Calculated properties

According to RPBE//r2SCAN+rVV10, the ligand transfer F* + AlCl2(CH3) → Cl* + AlFCl(CH3), which hands Cl to a top Si atom (originally bonded to 3 O and 1 F) on α-cristobalite SiO2(101) with 4.9 F atoms per nm² (in-plane supercell area: 1.63 nm2) (remark: r2SCAN+rVV10 missed its lab check on barriers; a higher saddle may lie on the way) has a reaction barrier with respect to the adsorbed reactant of 1.00 eV, an E_TS − E_separated reactants of 1.08 eV, a reverse activation barrier relative to the adsorbed products of -0.01 eV and a maximum energy climb along the path through desorption, from any state to a later one of 1.09 eV.
At the CCSD(T)//ωB97X-D3(BJ) level, the gas-phase oxidative addition RhCp + HI → RhHCpI (remark: the same calculation in ωB97M-V missed its lab check on transition metals' reaction enthalpies) shows a ΔH_rxn at 298 K of -252.6 kJ/mol.